First-principles data

DFT-HSE06 gives cubic Al$_{4}$As$_{3}$Bi (P$\bar{4}$3m, No. 215) (remark: without LO-TO splitting) a highest zone-center phonon of 388 cm⁻¹.
DFT-r2SCAN predicts that tetragonal Y$_{2}$BiO$_{2}$ (I4/mmm, No. 139) (remark: without LO-TO splitting) has a highest zone-center phonon of 537 cm⁻¹.
PET-OMAD-S (machine-learned potential) predicts that Zn5Se2Te3 (I-4m2) (remark: without LO-TO splitting) has a highest zone-center phonon of 215 cm⁻¹.
SevenNet-0 (machine-learned potential) predicts that cubic KRbSe (F$\bar{4}$3m, No. 216) (remark: without LO-TO splitting) has a highest zone-center phonon of 86 cm⁻¹.
DFT-PBEsol predicts that tetragonal ZrV$_{2}$CuN (P4/mmm, No. 123) (remark: without LO-TO splitting) has a highest zone-center phonon of 750 cm⁻¹.
SevenNet-l3i5 (machine-learned potential) predicts that rhombohedral Lu$_{2}$BiTe (R$\bar{3}$m, No. 166) (remark: without LO-TO splitting) has a highest zone-center phonon of 98 cm⁻¹.
HISS predicts that tetragonal BaMgCu (P4/nmm, No. 129) (remark: without LO-TO splitting) has a highest zone-center phonon of 231 cm⁻¹.
DFT-PBEsol gives hexagonal Ga$_{2}$Sb (P6$_{3}$/mmc, No. 194) (remark: without LO-TO splitting) a highest zone-center phonon of 142 cm⁻¹.